Calculated properties

Task: estimate the LDA result for trigonal RaBaO$_{2}$ in P-3m1.
Answer: net magnetization 0.0 μ_B/atom

Task: estimate the HSE06+D3 result for tetragonal stannous chloride in P4/nmm.
Answer: net magnetization 0.0 μ_B/atom

Q: What does BEEF-vdW give for hexagonal LiLaP in P6$_{3}$/mmc?
A: The net magnetization is 0.2 μ_B/atom.

Q: What does r2SCAN give for cubic K$_{2}$GeWO$_{6}$ in Fm-3m?
A: The net magnetization is 0.0 μ_B/atom.

Q: What does r2SCAN give for cubic LaAcMg$_{4}$ in F-43m?
A: The net magnetization is 0.0 μ_B/atom.

Task: estimate the HSE06 result for NaLiAl2O4 in R-3m.
Answer: net magnetization 0.0 μ_B/atom

Task: estimate the r2SCAN+rVV10 result for triclinic Y$_{4}$Zr$_{3}$O$_{12}$ in P-1.
Answer: net magnetization 0.0 μ_B/atom

Q: What does r2SCAN+rVV10 give for cubic La$_{3}$SbS$_{3}$ in P2$_{1}$3?
A: The net magnetization is 0.0 μ_B/atom.

Q: What does r2SCAN+rVV10 give for monoclinic NiPdO$_{4}$ in P2/m?
A: The net magnetization is 0.0 μ_B/atom.

Task: estimate the r2SCAN+rVV10 result for monoclinic PdV$_{2}$Se$_{6}$ in C2/m.
Answer: net magnetization 0.0 μ_B/atom

Task: estimate the r2SCAN result for orthorhombic NdMgNiSb$_{2}$ in Pmm2 (remark: 4f moments left out).
Answer: net magnetization 0.0 μ_B/atom

Task: estimate the r2SCAN result for orthorhombic AcPd$_{2}$B in Cmcm.
Answer: net magnetization 0.0 μ_B/atom

Task: estimate the r2SCAN result for cubic La$_{2}$Mg$_{3}$Al in P4$_{3}$32.
Answer: net magnetization 0.0 μ_B/atom

Q: What does r2SCAN+rVV10 give for tetragonal Sr$_{2}$O(O$_{2}$) in P4/mmm?
A: The net magnetization is 0.0 μ_B/atom.

Q: What does r2SCAN give for Mg2(PO4)(OH) in Pnma?
A: The net magnetization is 0.0 μ_B/atom.

Q: What does r2SCAN give for tetragonal Ba$_{3}$Y$_{2}$O$_{5}$Se in P4/mmm?
A: The net magnetization is 0.0 μ_B/atom.

Q: What does r2SCAN give for orthorhombic BaCdZnO$_{3}$ in Imm2?
A: The net magnetization is 0.0 μ_B/atom.

Q: What does r2SCAN give for tetragonal NdIr$_{2}$P$_{2}$ in P4/nmm (remark: 4f moments left out)?
A: The net magnetization is 0.0 μ_B/atom.

Task: estimate the r2SCAN+rVV10 result for marcasite-type ruthenium diantimonide.
Answer: net magnetization 0.0 μ_B/atom

Q: What does r2SCAN give for tetragonal CeNbSi in P4/nmm?
A: The net magnetization is 0.5 μ_B/atom.

Q: What does r2SCAN give for orthorhombic ZrIr$_{2}$Si$_{2}$ in Pbcm?
A: The net magnetization is 0.0 μ_B/atom.

Task: estimate the r2SCAN result for cubic NbIBr in F-43m.
Answer: net magnetization 0.0 μ_B/atom

Task: estimate the r2SCAN+rVV10 result for orthorhombic RhSbS in Pmn2$_{1}$.
Answer: net magnetization 0.0 μ_B/atom

Task: estimate the rev-vdW-DF2 result for LiClO3 in R-3.
Answer: net magnetization 0.0 μ_B/atom

Q: What does r2SCAN give for Tb2Cu2Te in P-6m2 (remark: 4f moments left out)?
A: The net magnetization is 0.0 μ_B/atom.

Q: What does r2SCAN give for Li3Sc(BO3)2 in P21/c?
A: The net magnetization is 0.0 μ_B/atom.

Task: estimate the r2SCAN+rVV10 result for tetragonal ScPSe in P4/nmm.
Answer: net magnetization 0.0 μ_B/atom

Q: What does r2SCAN give for tetragonal LuBi$_{3}$(AsO$_{4}$)$_{4}$ in P-4m2?
A: The net magnetization is 0.0 μ_B/atom.

Q: What does r2SCAN give for AgSc3N in Pm-3m, no. 221?
A: The net magnetization is 0.2 μ_B/atom.

Q: What does r2SCAN+rVV10 give for LiNbO3-type magnesium metastannate?
A: The net magnetization is 0.0 μ_B/atom.

Task: estimate the r2SCAN+rVV10 result for orthorhombic PbHfF$_{8}$ in Amm2.
Answer: net magnetization 0.0 μ_B/atom

Q: What does optB86b-vdW give for hexagonal molybdenum diselenide in P-62c?
A: The net magnetization is 0.0 μ_B/atom.